DFT results

According to PBEsol+DMFT, B substituting for C (site 2 of 3) in Mo4C3Si (Pmm2) (16.7% B) has a largest lasting moment of a d shell in the paramagnet of 0.097 μB and a largest instantaneous moment of a d shell of 1.724 μB. At the PBEsol+DMFT level, Al2PtRhFe2Ti2 (P-4m2) shows a largest lasting moment of a d shell in the paramagnet of 0.649 μB and a largest instantaneous moment of a d shell of 1.755 μB.